| Formula | Symmetry | Case | Functional | Remark | Result |
|---|---|---|---|---|---|
| RbMoO3Cl | P21/m, monoclinic | in the unit cell of RbUO3Cl | TM | - | calculated band gap 1.4 eV |
| Lu4Si3GeO14 | R-3m, rhombohedral | - | HSE | - | ΔEf -3.1 eV per atom |
| In3Ga2P4As | I-4m2 | - | vdW-DF-cx | - | calculated band gap 0.6 eV |
| GaSc4N5 | R-3m, rhombohedral | - | GGA-PBEsol | doubtful: the gap is so narrow that the bands may be inverted | hole conductivity effective mass (directional harmonic mean) 0.620 mₑ |
| Rh4NiAgZn6 | I4/mmm, tetragonal | - | r²SCAN | - | density of states N(E) averaged over approximately EF ± 0.4 eV 0.394 states/eV per atom |
| fcc Ar | - | - | HSE06+D3 | - | average volume per atom 43 Å³ per atom |
| PdInF6 | P-1, triclinic | - | SevenNet-0 (machine-learned potential) | without LO-TO splitting | highest optical phonon frequency at Γ 505 cm^-1 |
| Nb2Fe3Co | P63/mmc | - | MACE-MPA-0 (machine-learned potential) | without LO-TO splitting | highest optical phonon frequency at Γ 270 cm^-1 |